Calculated properties

Within rev-vdW-DF2 on r2SCAN+rVV10 geometries, an Cr adatom on monolayer 1H-MoS2 (free-standing, one S vacancy in the upper face) under 2% biaxial tension (remark: the same calculation in r2SCAN+rVV10 missed its lab check) is found to have a binding strength at the deepest site, measured from the isolated atom (positive if bound) of 3.04 eV and an energy at the most stable site relative to an adatom on the pristine sheet of -1.58 eV. Within r2SCAN ΔSCF on r2SCAN+rVV10 geometries, a Cl atom (bonded to Al, and to Ti of the surface; one of 2 alike) of intact adsorbed AlCl3 on pristine anatase TiO2(101) (coverage 0.86 × 10¹⁴ cm⁻²) (remark: not checked against measurements) is found to have a Cl 2p3/2 binding energy shift relative to Cl bonded to Al in gas-phase AlCl3 of -1.95 eV, an initial-state contribution to the Cl 2p3/2 core-level shift relative to Cl bonded to Al in gas-phase AlCl3 of -0.39 eV and a core-hole screening part of the Cl 2p3/2 CLS relative to Cl bonded to Al in an isolated AlCl3 molecule of -1.56 eV. Within PBEsol on HSE06 geometries, a nearest-neighbor Li_Al–B_Al pair in wurtzite AlN (charge -1, spin 1/2, about C1 symmetry, nucleus: N with 4 Al at 1.88 to 1.90 Å, 2.93 Å from the atom with the most spin) is found to have a ¹⁴N isotropic hyperfine coupling constant of 1.24 MHz, a ¹⁴N anisotropic hyperfine constant b (A∥ = a + 2b) of 1.59 MHz, a quadrupolar coupling constant C_Q for nitrogen-14 of -0.09 MHz and a net spin within the atom's Voronoi cell of 0.028 electrons. An ordered monolayer of the phosphonic acid C10H6F17O3P (R-PO(OH)2 → RPO3* + H2, R = 1H,1H,2H,2H-perfluorodecyl) on Ta(110) (clean surface) (areal density 3.72 nm⁻², 2-molecule supercell) was studied in rev-vdW-DF2 (remark: this kind of calculation missed its lab check; such changes were mostly too negative), where its work function shift ΔΦ on coating equals -1.00 eV.